P4_2/nmc ZrO2 (100)/R-3m SrZrN2 (10-14) by r²SCAN+rVV10 → work of separation (WoS) 1.96 J/m2, minimum interfacial distance 2.15 Å, dipole-induced potential shift at the interface 1.13 eV
Ni4Hg2ZnAl2 (I4/mmm) by GGA-PBEsol → E_f -0.3 eV per atom
F-43m AlAs (111)B grown on R-3c Al2O3 (0001), lattice match 2 by r²SCAN+rVV10 with HSE06 band edges → barrier height for holes going from the film to the substrate 2.94 eV, barrier height for electrons going from the substrate to the film -3.28 eV
TiAl/BeTe (001) contact by r²SCAN with HSE06 band edges (remark: this method failed a lab check: a barrier's change between two contacts on one III–V crystal; this method failed a lab check: a barrier's change between two nitrides or other such compounds on Si or Ge) → Schottky barrier height for electrons 1.55 eV, Schottky barrier height for holes 0.856 eV